Calculated properties

Compound, Space group, System, Functional, Remark, Result
AlBaSi, P-6m2, "Sr incorporated on the Ba sublattice (SrBa), 1-in-8 replacement", DFT (r2SCAN), -, density of states within about 0.4 eV of the Fermi energy 0.456 states/eV per atom
HfTi2N3, P-3m1, "neutral Hf vacancy, 24-atom cell", RPBE, -, density of states within about 0.4 eV of the Fermi energy 0.355 states/eV per atom
tin ditelluride, Pa-3, "As incorporated on the Te sublattice (AsTe), 1-in-16 replacement", DFT (r2SCAN), -, density of states within about 0.4 eV of the Fermi energy 0.254 states/eV per atom
CoNi3Si4, Pm, "Al incorporated on the Si sublattice (AlSi) (site 3 of 4), 1-in-16 replacement", DFT (r2SCAN), -, density of states within about 0.4 eV of the Fermi energy 0.275 states/eV per atom
rock-salt HfN, Fm-3m, -, DFT-PBEsol, -, density of states within about 0.4 eV of the Fermi energy 0.277 states/eV per atom
AsFe2I, P4mm, -, rev-vdW-DF2, -, density of states within about 0.4 eV of the Fermi energy 0.710 states/eV per atom; spin polarization around the Fermi energy -7.27 %; Voigt–Reuss–Hill shear modulus 26.27 GPa; Hill Young's modulus EH 65.80 GPa; elastic stiffness c11 95.39 GPa; elastic stiffness c12 59.47 GPa
CNTiZr, R3m, "Sn incorporated on the Ti sublattice (SnTi), x_Sn = 14.3%", LAK, -, density of states within about 0.4 eV of the Fermi energy 0.280 states/eV per atom
Ag5Sn2Zr, Pmm2, "Bi incorporated on the Sn sublattice (BiSn) (site 1 of 2), 1-in-8 replacement", DFT-PBEsol, doubtful: it relaxed to a cell whose proportions differ from the given one's by over 8%, density of states within about 0.4 eV of the Fermi energy 0.443 states/eV per atom
As4BaCaPd4, I4/mmm, -, DFT (LDA), -, density of states within about 0.4 eV of the Fermi energy 0.465 states/eV per atom
RhCoAl2, P4/mmm, -, vdW-DF2, -, density of states within about 0.4 eV of the Fermi energy 0.356 states/eV per atom; spin polarization around the Fermi energy 15.48 %; max. atomic spin moment ms 0.281 μB
Ti3VAl2C2, P3m1, "Mn substituting for Ti (site 3 of 3), 1 in 12", r2SCAN+rVV10, -, density of states within about 0.4 eV of the Fermi energy 0.414 states/eV per atom; spin polarization around the Fermi energy -0.65 %; net magnetic moment of the simulation cell (spin only) 3.083 μB; max. atomic spin moment ms 2.854 μB
InH2F, P4/mmm, "S substituting for F, 1 in 8", DFT (r2SCAN), -, density of states within about 0.4 eV of the Fermi energy 0.107 states/eV per atom
O4TiW, P-421m, -, DFT (LDA), -, density of states within about 0.4 eV of the Fermi energy 0.488 states/eV per atom
ScCu2N2Cl, P-6m2, "neutral N vacancy, 24-atom cell", DFT (r2SCAN), -, density of states within about 0.4 eV of the Fermi energy 0.522 states/eV per atom
molybdenum antimonide, Im-3m, -, DFT (LDA), doubtful, density of states within about 0.4 eV of the Fermi energy 0.713 states/eV per atom
CdPbSnTe3, P3m1, "neutral interstitial Pb (Pb_i), cell size N_atoms = 24", rSCAN, -, density of states within about 0.4 eV of the Fermi energy 0.247 states/eV per atom
1T-TiSe2, P-3m1, "Ta substituting for Ti, under -3.6% of biaxial strain in the (0001) plane, 1 in 9", DFT (LDA), -, density of states within about 0.4 eV of the Fermi energy 0.388 states/eV per atom
EuOs4Sb12, Im-3, "neutral Sb vacancy, 34-atom cell", DFT-PBE, doubtful, density of states within about 0.4 eV of the Fermi energy 0.486 states/eV per atom; spin polarization around the Fermi energy 35.91 %
Ga4Ti2Y, I4/mmm, "Si incorporated on the Ga sublattice (SiGa), x_Si = 25%", rSCAN, -, density of states within about 0.4 eV of the Fermi energy 0.632 states/eV per atom
GeSi3Sn2, P3m1, -, TPSS, doubtful, density of states within about 0.4 eV of the Fermi energy 0.088 states/eV per atom
Ti8N5, P-4m2, "C substituting for N (site 2 of 4), 1 in 10", DFT (r2SCAN), -, density of states within about 0.4 eV of the Fermi energy 0.533 states/eV per atom
CaIr3O8Sr, R3m, -, optB86b-vdW, "doubtful: the average over energy may be far from the value at the Fermi level itself, and can even change the other way", density of states within about 0.4 eV of the Fermi energy 0.475 states/eV per atom
1T-platinum diselenide, P-3m1, "(0001) biaxial strain, ε∥ = +1.6%", DFT-PBE, -, density of states within about 0.4 eV of the Fermi energy 0.256 states/eV per atom
molybdenum, Im-3m, -, optB88-vdW, -, density of states within about 0.4 eV of the Fermi energy 0.695 states/eV per atom